compound, space group, case, theory, remark, result
Hf₃Cu, P4/mmm, "Ni_Cu defect, substituted fraction x = 1/8", LDA, doubtful: it includes the strain energy of another functional's geometry, ΔE_sub -0.68 eV
Ca₃GeN₃, R-3, -, r²SCAN, -, incompressibility 83 GPa
GaAl₂PSb₂, P1, "neutral P_Sb defect (site 2 of 4), supercell size: 24 atoms", PBE0, -, theoretical widest band gap in the vicinity of the Fermi level 1.649 eV; theoretical occupied-unoccupied gap 1.649 eV
La₃Ag₅Zn₆, C2/m, "neutral Ag_La defect (17-fold site), supercell size: 28 atoms", r²SCAN, -, mean radial displacement of the defect's first coordination shell (positive outward) -0.055 Å; maximum host-atom displacement Δr_max 0.259 Å
η-Ti₄Cu₂O, -, "In_Cu defect, substituted fraction x = 1/8", r²SCAN, -, unit-cell edge length a 11.49 Å; mean dopant–neighbour distance over the 12 closest atoms 2.798 Å; change in cell volume per atom 2.603 %
Pb₂RuBiO₆, -, "film, in (001) orientation,, with a thickness of about 8 Å, orientation given in the ordered crystal's own axes", HSE06, not the ground state; doubtful, theoretical band-gap energy 1.51 eV
Mg₂ScSbO₆, R3, "neutral V_Mg defect (site 2 of 2), pure-element reservoirs, 40-atom supercell", LDA, doubtful: it includes the strain energy of another functional's geometry, E_form 9.74 eV
Y2Se3, R-3c, "(10-11) surface, 5.9 Å film", HSE06, -, VBM depth below vacuum 5.77 eV